First-principles data

crystal & space group & theory & plasma energy [eV] & rms electron group velocity at E_F [×10⁵ m/s] & figure of merit ρ_0λ [×10⁻¹⁶ Ω m²] & minimum plasma frequency [eV] & ω_p,max [eV] & product of bulk resistivity and mean free path (ρ_0λ) along the optimal axis [×10⁻¹⁶ Ω m²] \\
\hline
Al5Mo & P6_322 & DFT (r2SCAN) & 3.82 & 7.29 & 25.4 & 3.73 & 3.86 & 24.3 \\